Calculated properties

## TaTi<sub>2</sub>VSi<sub>4</sub> (Pmm2, orthorhombic)
revTPSS results
N(E) within ~0.2 eV of E<sub>F</sub>: 0.562 states/eV per atom

## NbWS<sub>4</sub> (P-6m2, hexagonal)
optB88-vdW results
N(E) within ~0.2 eV of E<sub>F</sub>: 0.444 states/eV per atom

## InGaAl2Se6 (R3)
BLYP results
remark: doubtful
N(E) within ~0.2 eV of E<sub>F</sub>: 0.013 states/eV per atom

## Zr<sub>2</sub>TiPtSi<sub>4</sub> (Pm, monoclinic), -3% biaxial strain in the (001) plane
optB88-vdW results
N(E) within ~0.2 eV of E<sub>F</sub>: 0.485 states/eV per atom

## Au<sub>2</sub>PdInSn<sub>4</sub> (P2/m, monoclinic)
rev-vdW-DF2 results
N(E) within ~0.2 eV of E<sub>F</sub>: 0.449 states/eV per atom

## CuGe2ZrO5 (P3m1)
LDA (VWN) results
N(E) within ~0.2 eV of E<sub>F</sub>: 0.236 states/eV per atom

## TiN
revPBE results
N(E) within ~0.2 eV of E<sub>F</sub>: 0.424 states/eV per atom
average v<sub>F</sub>: 7.031 10⁵ m/s

## Nb<sub>2</sub>VN<sub>3</sub> (Immm, orthorhombic), at 3 GPa
PBEsol results
N(E) within ~0.2 eV of E<sub>F</sub>: 0.594 states/eV per atom
spin polarization ratio near the Fermi energy: 16.71 %
highest spin magnetic moment among all atomic sites: 0.840 μ_B